## TbHg (100)/AgScO2 (01-12) junction
r2SCAN+rVV10 results
remark: this method failed a lab check: work of separation
work of separation W_sep: 3.61 J/m2

## RuTe2 (111)/hexagonal MoTe2 (0001) junction
r2SCAN+rVV10 results
work of separation W_sep: 0.365 J/m2
shortest interfacial contact distance: 3.51 Å
interface dipole Δ: 0.275 eV